Calculations on migration of the lead vacancy in Ti3Pb2O8 (C2/m) (ion charge: 2, path: the easiest) with r2SCAN+rVV10 on a learned potential's paths yield a diffusion barrier of 1.03 eV.

Calculations on the (O_i–Si_Ge) defect complex in diamond-cubic Ge (Fd-3m) with DFT-HSE06 yield an Eb for (Si_Ge-O_i) (q = 0) from Si_Ge (q = 0) + O_i (q = 0) (positive means attraction) of 0.94 eV.

Calculations on the F_O defect in TaYSr2O6 (P21/c) (4e (0.18, 0.02, 0.27), under optimal growth conditions for forming this defect) with r2SCAN with HSE06 band edges (remark: further charges may be stable) yield a formation energy with the Fermi level at midgap of -0.77 eV.

With r2SCAN+rVV10, we obtain for the RuPr3I3(001) surface (P21/m) (terminated by 2 I, with Pr beneath) a half the trace of the surface stress tensor (tensile positive) of 0.0 N/m.